[harmonic transition-state theory on r²SCAN+rVV10//rev-vdW-DF2] cyclo[C(CHC)CCHCHCH]* → cyclo[C(CHC)CCCHCH]* + H* on Ru(0001) (remark: the same calculation in rev-vdW-DF2 missed its lab check on barriers): log10(k1/s⁻¹), forward step, T = 200 °C = 7.8, log10(k1/s⁻¹), forward step, T = 300 °C = 8.7, log10(k1/s⁻¹), forward step, T = 400 °C = 9.3, log₁₀(k_−1/s⁻¹), reverse step, per site with θ = 1 for each reacting adsorbate, T = 300 °C = 7.4
[harmonic transition-state theory on RPBE//rev-vdW-DF2] the reaction HI* + Cl* → HCl* + I* on Mo(110): log10 of the forward rate constant in site⁻¹ s⁻¹ at 200 °C and unit coverages = 10.6, log10 of the forward rate constant in site⁻¹ s⁻¹ at 300 °C and unit coverages = 11.0, log10 of the forward rate constant in site⁻¹ s⁻¹ at 400 °C and unit coverages = 11.3, log₁₀(k_−1/s⁻¹), reverse step, per site with θ = 1 for each reacting adsorbate, T = 300 °C = 9.1
[harmonic transition-state theory on rev-vdW-DF2] reaction CH2CH* + O* → C2H2* + OH* on the Rh(211) surface (remark: this method missed its lab check on barriers): log10 of the forward rate constant in site⁻¹ s⁻¹ at 200 °C and unit coverages = 2.1, log10 of the forward rate constant in site⁻¹ s⁻¹ at 300 °C and unit coverages = 3.9, log10 of the forward rate constant in site⁻¹ s⁻¹ at 400 °C and unit coverages = 5.2, log₁₀(k_−1/s⁻¹), reverse step, per site with θ = 1 for each reacting adsorbate, T = 300 °C = -1.3
[harmonic transition-state theory on RPBE//rev-vdW-DF2] the reaction hfac* + N2H4* → Hhfac* + NH2NH* on Ir(111), Hhfac: hexafluoroacetylacetone (enol), hfac: hexafluoroacetylacetonate (remark: a lower minimum lies just before the saddle): log10 of the forward rate constant in site⁻¹ s⁻¹ at 200 °C and unit coverages = 12.4, log10 of the forward rate constant in site⁻¹ s⁻¹ at 300 °C and unit coverages = 12.3, log10 of the forward rate constant in site⁻¹ s⁻¹ at 400 °C and unit coverages = 12.2
[harmonic transition-state theory on rev-vdW-DF2] decomposition of surface-bound CH3NH2 to surface-bound CH3 and NH2 on silicon-terminated Mo3Si(110) (remark: this method missed its lab check on barriers): log10(k1/s⁻¹), forward step, T = 200 °C = -7.6, log10(k1/s⁻¹), forward step, T = 300 °C = -3.9, log10(k1/s⁻¹), forward step, T = 400 °C = -1.3, log₁₀(k_−1/s⁻¹), reverse step, per site with θ = 1 for each reacting adsorbate, T = 300 °C = -9.6, log10 γ at 300 °C, γ = reaction probability per gas-surface collision = -10.4